Calculated properties

Sc2CaSe3 [Immm, #71]
functional: r²SCAN
450 nm reflectance: 12 %
550 nm reflectance: 7 %
633 nm reflectance: 24 %
650 nm reflectance: 29 %

La3Ga2Ge3 [Cmcm]
functional: r²SCAN
450 nm reflectance: 50 %
550 nm reflectance: 49 %
633 nm reflectance: 49 %
650 nm reflectance: 49 %

Al2La2Se [R-3m, #166]
functional: r2SCAN+rVV10
450 nm reflectance: 40 %
550 nm reflectance: 44 %
633 nm reflectance: 49 %
650 nm reflectance: 50 %

Ru2ZrBa3O9 [P6_3/mmc, #194]
functional: r²SCAN
450 nm reflectance: 17 %
550 nm reflectance: 29 %
633 nm reflectance: 26 %
650 nm reflectance: 25 %

Pt4Rh4Ti [Cm, #8]
functional: r²SCAN
450 nm reflectance: 71 %
550 nm reflectance: 72 %
633 nm reflectance: 72 %
650 nm reflectance: 72 %

RhCa2P [Amm2, #38]
functional: r²SCAN
450 nm reflectance: 40 %
550 nm reflectance: 45 %
633 nm reflectance: 46 %
650 nm reflectance: 46 %

molybdenum iron boride [Immm, #71]
functional: r²SCAN
450 nm reflectance: 51 %
550 nm reflectance: 56 %
633 nm reflectance: 59 %
650 nm reflectance: 60 %

La3Ir7Ge2 [R-3m]
functional: r²SCAN
450 nm reflectance: 55 %
550 nm reflectance: 63 %
633 nm reflectance: 65 %
650 nm reflectance: 65 %

Rh5Mg3Si6 [Pmmn, #59]
functional: r²SCAN
450 nm reflectance: 47 %
550 nm reflectance: 49 %
633 nm reflectance: 55 %
650 nm reflectance: 56 %

SrLaAg4 [Immm]
functional: r²SCAN
450 nm reflectance: 48 %
550 nm reflectance: 63 %
633 nm reflectance: 66 %
650 nm reflectance: 67 %

InNb4GeC2 [P-6m2, #187]
functional: r²SCAN
450 nm reflectance: 49 %
550 nm reflectance: 48 %
633 nm reflectance: 47 %
650 nm reflectance: 47 %

CrCeOS2 [C2/m, #12]
functional: r²SCAN
450 nm reflectance: 28 %
550 nm reflectance: 29 %
633 nm reflectance: 31 %
650 nm reflectance: 30 %

SrAg9Zn3 [C2/m]
functional: r²SCAN
450 nm reflectance: 76 %
550 nm reflectance: 82 %
633 nm reflectance: 82 %
650 nm reflectance: 82 %

IrRuFeW [Pmmm, #47]
functional: r²SCAN
450 nm reflectance: 63 %
550 nm reflectance: 64 %
633 nm reflectance: 64 %
650 nm reflectance: 64 %

Al3GaRh2Sc2 [Cm, #8]
functional: r²SCAN
450 nm reflectance: 46 %
550 nm reflectance: 51 %
633 nm reflectance: 56 %
650 nm reflectance: 57 %

Ni3CoNb2 [P6_3/mmc, #194]
functional: r²SCAN
450 nm reflectance: 59 %
550 nm reflectance: 63 %
633 nm reflectance: 67 %
650 nm reflectance: 67 %

AlZnRuNi [Pmmm, #47]
functional: r²SCAN
450 nm reflectance: 51 %
550 nm reflectance: 53 %
633 nm reflectance: 54 %
650 nm reflectance: 55 %

Ti3Al5 [P4/mmm]
functional: r²SCAN
450 nm reflectance: 50 %
550 nm reflectance: 52 %
633 nm reflectance: 56 %
650 nm reflectance: 56 %

Ga2Rh2Mg [P4/mbm, #127]
functional: r²SCAN
450 nm reflectance: 46 %
550 nm reflectance: 49 %
633 nm reflectance: 52 %
650 nm reflectance: 53 %

SnRu2Y2 [Immm, #71]
functional: r²SCAN
450 nm reflectance: 48 %
550 nm reflectance: 52 %
633 nm reflectance: 53 %
650 nm reflectance: 54 %

Al3Pd4Y2 [Cmce, #64]
functional: r²SCAN
450 nm reflectance: 43 %
550 nm reflectance: 55 %
633 nm reflectance: 59 %
650 nm reflectance: 60 %

YbCr2Al20 [Fd-3m]
functional: r²SCAN
450 nm reflectance: 65 %
550 nm reflectance: 70 %
633 nm reflectance: 70 %
650 nm reflectance: 70 %

Sc3As [Pnma]
functional: r²SCAN
450 nm reflectance: 35 %
550 nm reflectance: 43 %
633 nm reflectance: 49 %
650 nm reflectance: 48 %

Ru5MoHf2B2 [P4/mbm, #127]
functional: r²SCAN
450 nm reflectance: 56 %
550 nm reflectance: 58 %
633 nm reflectance: 59 %
650 nm reflectance: 59 %